Calculated properties

Compound & System & Method & Remark & C_Q(¹⁷O) [MHz] \\
\hline
a-InGaZnO₄ (cooling rate 270 K/ps) & O atom (bonded to 1 In, 1 Ga and 1 Zn at 1.84 to 2.15 Å), defect-free, quenched sample 8 & LAK on r2SCAN geometries & such values missed their lab check; a learned potential made the glass & 4.70 \\